According to r²SCAN, a (100)-oriented intermetallic Pt4Ni5 surface in No. 139 (3.9 Å thick layer) has a surface energy of 2.25 J/m2. At the MACE-MPA-0 (machine-learned potential) level, the (110) surface of V3PdCu in I4mm (6.4 Å film) shows a surface energy of 1.80 J/m2. According to SOGGA, the (101) surface of TiAu4 in I4/m (6.7 Å film) (remark: doubtful: it includes the strain energy of another functional's geometry) has a surface energy of 1.89 J/m2. At the r²SCAN+rVV10 level, a (100)-oriented intermetallic MgLaPd2Al surface in No. 129 (10.7 Å thick layer) shows a surface energy of 1.25 J/m2. According to HSE06, the (11-20) surface of Pd3Au2In2Sn in R3m (8.8 Å film) (remark: doubtful: it includes the strain energy of another functional's geometry) has a surface energy of 0.82 J/m2. According to PBEsol, the (110) surface of PdAl4Si in I41/amd (6.3 Å film) has a surface energy of 1.18 J/m2. According to HSE06, a (010)-oriented GaAl4AsSb4 surface in No. 44 (10.7 Å thick layer) has a surface energy of 0.66 J/m2. According to r²SCAN, the (110) surface of CrMn2Ga in P4/mmm (6.0 Å film) (remark: doubtful) has a surface energy of 1.95 J/m2. At the r²SCAN level, the (010) surface of Ge5Si3C2 in Imm2 (3.6 Å film) shows a surface energy of 0.86 J/m2. According to r²SCAN, the (100) face of SrIrCoB2 (strontium iridium cobalt boride) in No. 119 (7.5 Å thick layer) has a surface energy of 1.97 J/m2. At the HSE12s level, the (001) face of AuBiTe (gold bismuth telluride) in No. 198 (10.3 Å thick layer) (remark: doubtful: it includes the strain energy of another functional's geometry) shows a surface energy of 0.22 J/m2. At the HSE06 level, the (100) surface of LaFe2PN in Cmcm (3.7 Å film) (remark: doubtful: it includes the strain energy of another functional's geometry) shows a surface energy of 1.50 J/m2. According to optB88-vdW, the (110) face of CsAuC2 (cesium gold carbide) in No. 123 (10.0 Å thick layer) (remark: doubtful: it includes the strain energy of another functional's geometry) has a surface energy of 0.23 J/m2. At the MACE-MPA-0 (machine-learned potential) level, the (100) surface of RuCoNi in C2/m (10.5 Å film) shows a surface energy of 2.49 J/m2. According to HSE06, a (11-20)-oriented Ti4AlSiN2 surface in No. 187 (5.9 Å thick layer) (remark: doubtful: it includes the strain energy of another functional's geometry) has a surface energy of 2.27 J/m2. At the PBEsol level, the (010) face of LiSrAs (lithium strontium arsenide) in No. 62 (9.0 Å thick layer) shows a surface energy of 0.76 J/m2.